Calculated properties

We ran HISS on a silicon dangling bond back-bonded to three nitrogen atoms near the interface of Si3N4 on polar GaN faces (1.0 Å into the amorphous Si3N4 from interface 2, the N face, (000-1), of GaN against Si3N4, total charge 0, reaction: Si• + H2S → Si-SH + H) (remark: one path at one site in one model; the bonds that change differ from those named; the end was held apart, and is no minimum; the path dips below its end; not checked against measurements) and found that its final-state energy, E_FS, with the bare neutral dangling bond and H2S in the gas phase as the energy zero is 1.48 eV.